The recoil ejection of N from the surface of clean TiN(100) surface (kick 50° from the outward normal at a random open azimuth to the N atom, which has 5 N-Ti bonds to the surface and is outermost, 0.71 nm² cell at 0 K, one trajectory after a recoil of 12.61 eV) was studied in r2SCAN molecular dynamics, where its kinetic energy of the N along the normal (at 6.34 fs) equals 4.77 eV, its kinetic energy of the N along the normal (at 12.65 fs) equals 4.90 eV, its kinetic energy of the N along the normal (at 18.67 fs) equals 3.84 eV, its kinetic energy of the N along the normal (at 26.6 fs) equals 2.21 eV, its kinetic energy of the N along the normal (at 37.5 fs) equals 1.13 eV and its kinetic energy of the N along the normal (at 51.65 fs) equals 0.74 eV.